Calculated properties

rutile tin dioxide(100) surface (P4<sub>2</sub>/mnm), 4.8 Å film by HSE06@PBE -> calculated minimum direct band gap 3.428 eV [experiment: bulk SnO2 (P42/mnm): band gap = 3.64 eV]
Cd<sub>2</sub>PCl(11-20) surface (P3m1), 8.6 Å film by PBEsol -> calculated minimum direct band gap 0.886 eV
Ge<sub>4</sub>S<sub>3</sub>Se<sub>5</sub>(100) surface (C2), 10.2 Å film by PBE0@PBE -> calculated minimum direct band gap 2.856 eV
Ba<sub>2</sub>HF<sub>3</sub> (R3m) by PBE0@PBE -> calculated minimum direct band gap 6.122 eV
cubic strontium fluoride(110) surface, 10.2 Å film by PBEsol -> calculated minimum direct band gap 5.603 eV
CaMgH<sub>4</sub>(100) surface (P2<sub>1</sub>/m), 5.8 Å film by HSE06+D3(BJ) -> calculated minimum direct band gap 4.410 eV
pyrite-type CdS2 (Pa-3) by PBEsol -> calculated minimum direct band gap 1.329 eV
anatase hafnia(100) surface, 8.0 Å film by HSE06@PBE -> calculated minimum direct band gap 6.408 eV [experiment: bulk HfO2 (phase not stated): smallest direct gap = 5.9 eV]